Computed values

## pristine α-Al₂O₃(0001), surface Al atom (bonded to 3 O, and to Cl of the adsorbate; 0.4 Å above the adsorbate-free surface's top heavy atom; one of 3 alike) beside the adsorbed product of the step MoCl5 → MoCl4* + Cl*, θ = 0.73 nm⁻²
PBEsol ΔSCF on r2SCAN+rVV10 geometries results
remark: its lab check passed, but had no case like this; the product may have lower forms
Al 2p3/2 binding energy shift relative to the substrate peak: 0.35 eV